## Ir3Se2Te4 (C2/m), (100) facet, 9.7 Å film
GGA-PBEsol results
surface energy: 0.91 J/m2

## CoWP2 (P63/mmc), (11-20) surface, 4.9 Å film
r2SCAN meta-GGA results
surface energy: 2.28 J/m2

## ordered Sn0.5Ge0.5Se2 (P-42c), (101) facet, 15.1 Å film
r2SCAN meta-GGA results
surface energy: 0.28 J/m2

## Fe6CoPt2Ni (P4mm), (110) facet, 7.7 Å film
DFT-LDA results
remark: doubtful: it includes the strain energy of another functional's geometry
surface energy: 2.97 J/m2